First-principles data

Q: What does DFT (r2SCAN) give for Ni8Al2P [Immm]?
A: The density of states within about 0.4 eV of the Fermi level is 0.693 states/eV per atom.

Q: What does TPSS give for HfScRu [No. 47]?
A: The density of states within about 0.4 eV of the Fermi level is 0.815 states/eV per atom.

Q: What does BEEF-vdW give for CrRu2ZnGa [Pmmn]?
A: The density of states within about 0.4 eV of the Fermi level is 0.542 states/eV per atom, the spin polarisation near the Fermi level is 49.48 % and the largest spin moment on one atom is 1.357 μB.

Q: What does DFT (PBEsol) give for Co6Pd2Sn3Sb [No. 25]?
A: The density of states within about 0.4 eV of the Fermi level is 1.261 states/eV per atom, the spin polarisation near the Fermi level is -50.62 % and the largest spin moment on one atom is 0.928 μB.

Task: estimate the DFT (PBEsol) result for CrAg7 [I4/mmm] (remark: not the ground state; doubtful).
Answer: density of states within about 0.4 eV of the Fermi level 0.372 states/eV per atom

Task: estimate the DFT (r2SCAN) result for TiVB2 [P21/c].
Answer: density of states within about 0.4 eV of the Fermi level 0.405 states/eV per atom

Task: estimate the DFT (r2SCAN) result for Y3Co3In [No. 63].
Answer: density of states within about 0.4 eV of the Fermi level 0.855 states/eV per atom, spin polarisation near the Fermi level -27.34 %, shear modulus (Hill average) 28.45 GPa, Young's modulus (Hill average) 74.96 GPa, Poisson's ratio (Hill average) 0.317 and longitudinal speed of sound in a polycrystal 4.043 km/s

Task: estimate the EV93 result for AgTe2O5 [No. 15].
Answer: density of states within about 0.4 eV of the Fermi level 0.252 states/eV per atom